Calculated properties

1. orthorhombic Si3O4 (Pbam): MS-PBEl density of states within about 0.4 eV of the Fermi level 0.078 states/eV per atom
2. orthorhombic Ti3WO8 (Immm): vdW-DF2 density of states within about 0.4 eV of the Fermi level 0.548 states/eV per atom, spin polarisation near the Fermi level 17.71 %, largest spin moment on one atom 0.410 μB
3. tetragonal Ti3MoCuNi (I4/mmm), +2% biaxial strain parallel to (110), zero out-of-plane strain: DFT-HSE06 density of states within about 0.4 eV of the Fermi level 0.792 states/eV per atom, energy relative to the unstrained cell 11.42 meV/atom, mean in-plane stress, positive in tension 5.986 GPa
4. LaCoAgSi2 (F222): mBEEF density of states within about 0.4 eV of the Fermi level 0.320 states/eV per atom, spin polarisation near the Fermi level -2.59 %, largest spin moment on one atom 1.700 μB
5. orthorhombic LaCeIr2Ga6 (Amm2): DFT-HSE06 density of states within about 0.4 eV of the Fermi level 0.565 states/eV per atom
6. orthorhombic HfMn2Cu2Zn (Imm2): LAK density of states within about 0.4 eV of the Fermi level 0.719 states/eV per atom
7. Pd6In3Hf2Ga (Cmmm): DFT-HSE06 density of states within about 0.4 eV of the Fermi level 0.275 states/eV per atom
8. L10 PtPd, in the MnPd lattice: DFT-HSE06 density of states within about 0.4 eV of the Fermi level 0.926 states/eV per atom, highest zone-centre vibration of the computed cell 182.3 cm⁻¹
9. Hf4RhAu (P4/mmm): HSEsol density of states within about 0.4 eV of the Fermi level 0.437 states/eV per atom
10. CdPbSb2 (I-42d): DFT-PBEsol density of states within about 0.4 eV of the Fermi level 0.199 states/eV per atom, highest zone-centre vibration of the computed cell 160.1 cm⁻¹
11. rhombohedral NbSe2 (R-3m): r2SCAN+D3(BJ) density of states within about 0.4 eV of the Fermi level 0.529 states/eV per atom, highest zone-centre vibration of the computed cell 312.5 cm⁻¹
12. monoclinic Li3Ga3SSe5 (Cm): r2SCAN+D3(BJ) density of states within about 0.4 eV of the Fermi level 0.437 states/eV per atom
13. tetragonal VCuPd2 (P4/mmm): r2SCAN+SOC density of states within about 0.4 eV of the Fermi level 0.824 states/eV per atom
14. monoclinic Zr4Ti2O3 (C2/m): DFT-r2SCAN density of states within about 0.4 eV of the Fermi level 0.344 states/eV per atom, highest zone-centre vibration of the computed cell 454.1 cm⁻¹, energy of mixing from Ti2O and Zr2O in the P-3m1 structure 60.85 meV/atom
15. La3Y3InGa2Ge3 (C2): r2SCAN+rVV10+SOC density of states within about 0.4 eV of the Fermi level 0.668 states/eV per atom
16. LaCuAl (Imm2): rVV10 density of states within about 0.4 eV of the Fermi level 0.712 states/eV per atom
17. VCrNi10 (C2/m): N12 density of states within about 0.4 eV of the Fermi level 1.308 states/eV per atom, spin polarisation near the Fermi level 9.94 %, largest spin moment on one atom 1.359 μB, energy of mixing from CrNi5 and VNi5 in the Cmmm structure -0.923 meV/atom
18. NiAu3Al8 (Pm-3m): optB88-vdW (remark: doubtful) density of states within about 0.4 eV of the Fermi level 0.311 states/eV per atom
19. tetragonal GdOs2Si2 (I4/mmm): LDA+U+SOC density of states within about 0.4 eV of the Fermi level 0.572 states/eV per atom, largest spin moment on one atom 6.856 μB, largest orbital moment on one atom, in size 0.006 μB
20. ZrTi5O6 (P-62m): DFT (LDA) density of states within about 0.4 eV of the Fermi level 0.311 states/eV per atom
21. V2MnRu3 (P4/mmm): PBEsol+SOC (remark: not the ground state) density of states within about 0.4 eV of the Fermi level 0.960 states/eV per atom, largest spin moment on one atom 3.359 μB, largest orbital moment on one atom, in size 0.018 μB
22. rhombohedral NiPt3 (R-3m): DFT-PBEsol density of states within about 0.4 eV of the Fermi level 1.458 states/eV per atom, spin polarisation near the Fermi level -26.59 %, highest zone-centre vibration of the computed cell 218.7 cm⁻¹, largest spin moment on one atom 0.619 μB
23. tetragonal Ti4Zn (I4/mmm): DFT-PBEsol (remark: doubtful: it relaxed to a cell whose proportions differ from the given one's by over 8%) density of states within about 0.4 eV of the Fermi level 1.220 states/eV per atom
24. monoclinic ordered Ta5Mo0.5W0.5 (C2/m), under biaxial strain of +1.5% in the (001) plane: r2SCAN+D3(BJ)-ATM density of states within about 0.4 eV of the Fermi level 1.101 states/eV per atom